Calculated properties

- near-interface N_O plus H in an a-HfO₂/a-In₃GaZn₂O₈ stack, at a depth of 6.4 Å in amorphous In₃GaZn₂O₈ from interface 1: HISS (remark: one site in one model; a metastable level in HSE06; the glass itself may hold the carrier; the passivant doesn't stay bonded at the defect; includes a wider rearrangement of the stack; the same calculation in HSE06 missed its lab check) transition level above valence band of amorphous In3GaZn2O8 (+3/+2) 2.53 eV, transition level above valence band of amorphous In3GaZn2O8 (+2/+1) 2.39 eV
- H_i near the a-Al₂O₃/a-In₃GaZn₂O₈ interface, d = 5.8 Å from interface 1 into a-Al₂O₃, bonding: 1 O (q = +1), 2 Al (q = -1): r²SCAN (remark: one site in one model; a metastable level in HSE06; its depth differs with its charge; the same calculation in HSE06 missed its lab check) transition level above valence band of amorphous In3GaZn2O8 (0/-1) 1.11 eV